DFT results

InSn (P6_3/mmc), +0.5% biaxial strain in the (11-20) plane / GGA-PBEsol (remark: doubtful) / near-Fermi-level density of states (DOS, window half-width ≈ 0.2 eV): 0.545 states/eV per atom / mean Fermi velocity ⟨v_F⟩: 10.92 10⁵ m/s
Nb2Mo2Se5S (Pm) / GFN1-xTB (tight binding) / near-Fermi-level density of states (DOS, window half-width ≈ 0.2 eV): 0.488 states/eV per atom
TaSe2, sheet, +2% biaxial strain in its plane / GGA-PBE / near-Fermi-level density of states (DOS, window half-width ≈ 0.2 eV): 0.834 states/eV per atom / E_strain: 10.87 meV per atom / mean normal membrane stress (tension positive): 2.445 N/m
AgCuAl2 (R3m) / PBE+D2 / near-Fermi-level density of states (DOS, window half-width ≈ 0.2 eV): 0.284 states/eV per atom / mean Fermi velocity ⟨v_F⟩: 9.171 10⁵ m/s
Ni2RuCuAl2 (P-4m2), at 20 GPa / PW91 / near-Fermi-level density of states (DOS, window half-width ≈ 0.2 eV): 0.734 states/eV per atom
Au3Cu3Bi2 (Amm2), on the lattice of Au3Cu3Sn2 / r²SCAN / near-Fermi-level density of states (DOS, window half-width ≈ 0.2 eV): 0.302 states/eV per atom
dinickel germanide (Ni2Ge) (P6_3/mmc) / LDA / near-Fermi-level density of states (DOS, window half-width ≈ 0.2 eV): 0.598 states/eV per atom
Zr6VTe2 (P-62m) / GGA-PBEsol / near-Fermi-level density of states (DOS, window half-width ≈ 0.2 eV): 0.811 states/eV per atom
titanium nitride (TiN) / revTPSS / near-Fermi-level density of states (DOS, window half-width ≈ 0.2 eV): 0.413 states/eV per atom / mean Fermi velocity ⟨v_F⟩: 7.208 10⁵ m/s
cupric oxide (CuO) (P4_2/mmc), +3% shear strain between [110] and [001] / GGA-PBE / near-Fermi-level density of states (DOS, window half-width ≈ 0.2 eV): 0.562 states/eV per atom / mean Fermi velocity ⟨v_F⟩: 2.917 10⁵ m/s / E_strain: 0.424 meV per atom / shear stress: 0.411 GPa
half-Heusler ErNiSb (F-43m), -1.5% biaxial strain in the (001) plane / GGA-PBEsol (remark: doubtful) / near-Fermi-level density of states (DOS, window half-width ≈ 0.2 eV): 2.596 states/eV per atom / E_strain: 6.123 meV per atom
Cd3SeTe2 (P-3m1) / r²SCAN / near-Fermi-level density of states (DOS, window half-width ≈ 0.2 eV): 0.241 states/eV per atom